Computed values

K$_2$Cr$_2$O$_7$ [C2/c], vanadium at the Cr position, 1 in every 8 substituted by PBEsol+U → net spin magnetic moment per cell 1 μB, maximum spin magnetic moment on a single atom 0.587 μB
inverse spinel Mg$_2$TiO$_4$ [Imma], neutral antisite Mg on the Ti sublattice, 28-site supercell by DFT (PBEsol) → net spin magnetic moment per cell 1.999 μB, maximum spin magnetic moment on a single atom 0.272 μB
eldfellite (NaFeS$_2$O$_8$), Ru at the Fe position, 1 in every 4 substituted by DFT (r2SCAN) (remark: not the ground state) → net spin magnetic moment per cell 16 μB, maximum spin magnetic moment on a single atom 4.070 μB
ScPoBr [Pmmn], neutral Po-on-Sc antisite, 24-atom cell by optB88-vdW (remark: doubtful) → net spin magnetic moment per cell 0.333 μB, maximum spin magnetic moment on a single atom 0.123 μB